First-principles data

We ran r2SCAN ΔSCF on an O atom (neighbours Ga at 1.83 Å (which has 4 O), Zn at 1.93 Å (4 O), Zn at 1.95 Å (4 O)) in low-density amorphous structure of InGaZnO₄ at 5.24 grams per cubic centimetre (pristine structure from quench run 8) (remark: not checked against measurements; a learned potential made the glass) and found that its O 1s chemical shift in binding energy, referenced to the average of all O sites in the defect-free film is 0.07 eV.